Compound & Space group & System & Theory & Remark & Result \\
\hline
TlGaSeTe & Fmmm & -2% uniaxial strain along [100] & PET-OMat-S (machine-learned potential) & - & strain energy E$_s$ 2.345 meV/atom; uniaxial stress σ (positive in tension) -1.240 GPa \\
SbTaBr8 & P2/m & - & DFT (LDA) & - & m$_e$* 0.48 m0 \\
Fe$_2$GeO$_5$ & Cmc2$_1$, #36 & - & DFT-r2SCAN & - & maximum site-projected spin moment 4.030 Bohr magnetons \\
Zn$_2$SrN$_2$ & P2/m, #10 & [100] axis strained uniaxially by +1.6% & DFT-r2SCAN & - & d$_{max}$ from Sr to its first coordination shell 3.453 angstrom; average strain perpendicular to the loading direction -0.434 % \\
Pb$_3$Mg$_2$S$_4$Se & Imm2, #44 & - & rev-vdW-DF2 & - & m$_e$* 0.28 m0 \\
AlInSc$_2$N$_4$ & C2/m, #12 & +2.4% strain along [100], no Poisson relaxation & DFT-PBE & without LO-TO splitting & highest optical phonon frequency at Γ 619 cm⁻¹ \\
Cd$_2$CoTeO$_6$ & Fm-3m, #225 & - & DFT-PBE & - & net spin moment 0.3 μB/atom \\
RbVMnO6 & Imma & +1.5% biaxial strain in the (100) plane & DFT (LDA) & - & electronic DOS in a window of about ±0.4 eV centered on the Fermi energy 0.434 states/eV per atom; spin polarization near the Fermi level 72.41 %; maximum site-projected spin moment 0.804 Bohr magnetons; strain energy E$_s$ 4.888 meV/atom; direction-averaged in-plane stress σ$_{ip}$ (positive for tension) 4.180 GPa \\